Computed values

We ran PBEsol on monoclinic ZnHfO₃ (Cm) and found that its directionally averaged hole effective mass (harmonic mean) is 2.555 m0. We ran PBEsol on rhombohedral Sc₂CaHfO₆ (R3̄) (under 3 GPa pressure) and found that its directionally averaged hole effective mass (harmonic mean) is 3.243 m0.